| compound | case | theory | remark | Arrhenius activation energy of desorption of the gaseous product (250 °C) [eV] | log10 of the rate constant of desorption of the gaseous product in s⁻¹ (250 °C) |
|---|---|---|---|---|---|
| SiO₂(101) (α-cristobalite, OCH₃ coverage 4.9 nm⁻²) | reaction OMe* + BuSH → SBu* + MeOH (BuSH = butanethiol), lateral cell area 1.63 nm², under 10 Pa of gas | transition-state theory on HSE06-D3(BJ)//r²SCAN+rVV10 | not checked against measurements | 0.27 | 13.0 |